Ti2SnN [R-3m, No. 166]; PBEsol (remark: without LO-TO splitting); ω_max(Γ) 609 1/cm
NaCl-type indium monophosphide, -1.5% uniaxial deformation along [111]; M06-SX; N(E) within ~0.2 eV of E_F 0.370 states/eV per atom; Fermi velocity averaged over the Fermi surface 8.566 10⁵ m/s; energy relative to the unstrained structure 1.624 meV per atom; stress along the uniaxial loading direction (positive for tension) -1.302 GPa